bare Rh(111) surface, surface Rh atom (bonded to 9 Rh, and to S of the adsorbate; 0.1 Å above the adsorbate-free surface's top heavy atom; one of 2 alike) beside reacted MeSH (split into CH3S (on Rh) and H (on Rh)), surface coverage 1.01 nm⁻²
functional: RPBE ΔSCF on r2SCAN+rVV10 geometries
remark: its lab check passed, but had no case like this; other products may be lower
BE(Rh 3d5/2) relative to the Fermi edge with single-line experimental calibration: 307.05 eV
Rh 3d5/2 binding energy shift relative to the substrate peak: -0.17 eV